{"compound": "Ba8O(O2)7", "space_group": "C2/m", "method": "DFT-HSE06", "theoretical band-gap energy [eV]": 3.84}